Within LAK on r2SCAN geometries, an O atom (bonded to 3 In and 1 Ga at 1.84 to 2.31 Å) in amorphous InGaZnO4 generated with a cooling rate of 270 K/ps (defect-free, melt-quenched sample 4) (remark: such values missed their lab check; a learned potential made the glass) is found to have a NQCC C_Q for ¹⁷O of 2.96 MHz. Cl trapped at a vacancy in Cu (Fm-3m) was studied in DFT-r2SCAN (remark: not checked against measurements; the small cell strains the interstitial, raising its energy), where its log₁₀(N_vac/N_host) for a trapped Cl fraction of 0.5 at T = 100 °C equals -49.5, its log₁₀(N_vac/N_host) for a trapped Cl fraction of 0.5 at T = 400 °C equals -28.0 and its log₁₀(N_vac/N_host) for a trapped Cl fraction of 0.5 at T = 800 °C equals -18.1. Within HSE06 on r2SCAN geometries, C_Si at the 90° Shockley partial in silicon (#227) (Burgers vector 1/6⟨112⟩, line along ⟨110⟩, glide plane (111), core structure: glide set, with the single-period reconstruction, one defect per 15.4 Å of line) (remark: the same calculation in r2SCAN missed its lab check) is found to have a defect–dislocation binding energy for q = 0, positive for attraction of 0.97 eV. Within PW6B95-D3(BJ)//ωB97X-D3(BJ), the gas-phase protolysis Ir(C2H4)2Cp + N2H4 → Ir(NH2NH)(C2H4)2 + CpH (remark: the same calculation in ωB97M-V missed its lab check on transition metals' reaction enthalpies) is found to have a heat of reaction ΔH at 298 K of 134.7 kJ mol⁻¹. the Mn–Mn pair (neutral atoms, isolated) (most stable electronic state found) was studied in scalar-relativistic r2SCAN, where its E_HOMO at R = 0.5 Å equals -4.51 eV, its E_HOMO at R = 0.6 Å equals -4.07 eV, its E_HOMO at R = 0.7 Å equals -4.15 eV, its E_HOMO at R = 0.8 Å equals -4.31 eV, its E_HOMO at R = 0.9 Å equals -3.37 eV and its E_HOMO at R = 1 Å equals -3.40 eV. trisilylamine adsorbed on dried amorphous SiO2, with strained, exposed Si and 1.4 free OH per nm² (coverage 0.69 per nm², intact) was studied in r2SCAN+rVV10 (remark: one small patch, and a learned potential made the glass; the surface is metastable, as it has a lower form; at best metastable, as a reacted form is lower in r2SCAN+rVV10), where its deformation energy of the surface equals 1.07 eV, its deformation energy of the adsorbate equals 0.68 eV, its interaction energy of adsorbate and substrate frozen in their adsorbed geometries equals -2.98 eV and its nonlocal dispersion contribution to the adsorption energy equals -0.43 eV. The reaction C5H15N2OSi* + H* → C5H16N2OSi at a full inhibitor layer of tris(dimethylamino)(methyl)silane (bound by SiMe(NMe2)3 + H* → SiC5H15N2* + C2H7N; 1.8 per nm²) on amorphous Al2O3 film surface with an areal OH density of 7.2/nm² (1.11 nm² periodic slab model) was studied in transition-state theory on HSE06-D3(BJ)//r2SCAN+rVV10 (remark: r2SCAN+rVV10 missed its lab check on layers' densities and losses; one patch of a glass that a learned potential made; the slab has a lower form), where its log10(net TOF / s⁻¹) at 150 °C, without competing reactions equals -3.1, its log10(net TOF / s⁻¹) at 250 °C, without competing reactions equals 1.4, its log10(net TOF / s⁻¹) at 350 °C, without competing reactions equals 4.4 and its log10(net TOF / s⁻¹) at 450 °C, without competing reactions equals 6.5. Within DFT-r2SCAN, Mn on Zn's site at the prismatic stacking fault on (11-20) in ZnO (P63mc) (with a shift of 1/2[1-101], charge 0) is found to have a Bader charge on Mn at the site closest to the fault plane of 1.43 e, a shortest interatomic distance from Mn at the site adjacent to the fault plane (closest site) of 1.989 Å, a Q_Bader(Mn), far from the fault of 1.43 e, a nearest-neighbor distance of Mn far from the fault of 2.032 Å and a defect relaxation volume away from the fault, in the bulk-like region of 2.7 Å3. Within DFT-r2SCAN, Pt on Si's site in α-Si3N4 (P31c) (on the 6c site with 4 N neighbours at a mean 1.74 Å) (remark: this charge state isn't settled) is found to have a platinum Bader net charge at a total defect charge of 0 of 1.10 e. *CH3N → *CH2N + *H over Mo(321) was studied in harmonic transition-state theory on RPBE//rev-vdW-DF2, where its log10 k_fwd (s⁻¹) at 200 °C equals 6.9, its log10 k_fwd (s⁻¹) at 300 °C equals 7.8, its log10 k_fwd (s⁻¹) at 400 °C equals 8.4 and its log10 of the reverse reaction rate per site in s⁻¹ at unit coverages and 300 °C equals 5.1. an adlayer of N atoms on Mo/Si-terminated t-MoSi2(110) (periodic surface cell of 1.25 square nanometres) was studied in rev-vdW-DF2, where its Φ at 0.8 adsorbates per nm² equals 4.57 eV, its layer-averaged Bader charge of the adsorbates at a surface density of 0.8 nm⁻² equals -1.98 e, its Φ at 2.4 adsorbates per nm² equals 4.78 eV and its layer-averaged Bader charge of the adsorbates at a surface density of 2.4 nm⁻² equals -1.97 e. Interstitial Ru in monoclinic HfO2 (P21/c) (charge +2, spin 1, about Ci symmetry, nucleus: Ru with 4 O at 2.00 Å and 2 Hf at 2.56 to 2.57 Å, part of the defect and with the most spin) was studied in DFT-HSE06 (remark: transition-metal guests' couplings missed their lab check; the ground state is unsure; the orbital term is left out, and may be large), where its principal ¹⁰¹Ru hyperfine coupling constant of smallest magnitude equals -6.99 MHz, its intermediate-magnitude principal value of the ¹⁰¹Ru hyperfine tensor equals -41.6 MHz, its largest-magnitude principal value of the ¹⁰¹Ru hyperfine tensor equals -72.6 MHz and its core-polarization part of the isotropic ¹⁰¹Ru hyperfine coupling equals 19.6 MHz.